{"compound": "delta-Lu6UO12", "method": "r2SCAN", "relative increase in r²SCAN κ_lat at T = 300 K on removing phonon-isotope scattering [%]": 0.02}